formula, space group, theory, calculated band gap Eg [eV]
HgGa2O4, Fd-3m, r2SCAN, 1.2